DFT results

compound, space group, system, theory, remark, result
La2InGaO6, #12, -, AM05, -, effective mass of electrons 0.43 mₑ
Nb2VMo(110), #225, 8.9 Å thick layer, hybrid DFT (HSE06), -, calculated band gap 0.0 eV
Zr5Al3N, #193, "sulfur-on-nitrogen substitution (SN), site fraction 1/4", hybrid DFT (HSE06), -, electronic density of states near the Fermi level (within about 0.4 eV) 0.487 states/eV per atom
HfAu2In, Fm-3m, "Zn substituting for In, 1 in 8", hybrid DFT (HSE06), doubtful, substitution energy E_sub -0.3 eV